First-principles data

## CdSnO2 (I-42d)
MACE-MPA-0 (machine-learned potential) results
formation energy: -1.11 eV per atom

## Ta1 Ti2 W5 (I4/mmm)
HSE results
formation energy: 0.04 eV per atom

## Cs3TaS2Se2 (Fmm2)
r²SCAN results
formation energy: -1.45 eV per atom

## Cd1 Mg2 Se3 (Cc)
GGA-PBEsol results
formation energy: -1.00 eV per atom

## ordered InAs$_{0.25}$Sb$_{0.75}$ (P3m1)
HSE results
remark: doubtful: it includes the strain energy of another functional's geometry
formation energy: -0.23 eV per atom

## Hf3 Ir2 Mo1 (Cmmm)
mBEEF results
formation energy: -0.80 eV per atom

## SrCaSeTe (R3m)
r²SCAN results
formation energy: -2.14 eV per atom

## Ge1 O8 S2 (C2/m)
r2SCAN+rVV10 results
formation energy: -1.37 eV per atom